Within DFT (r2SCAN), amorphous Ta2O5 with one added Y atom (q = +3, average of the lowest-energy sites of the cells) (remark: this method missed its lab check; a learned potential made the glass) is found to have a shortest interatomic distance from Y of 2.20 Å.